DFT results

Q: What does rSCAN give for GeSi2C2Sn [Cm] (+1.5% biaxial strain in the (100) plane)?
A: The calculated band-gap energy is 0.00 eV.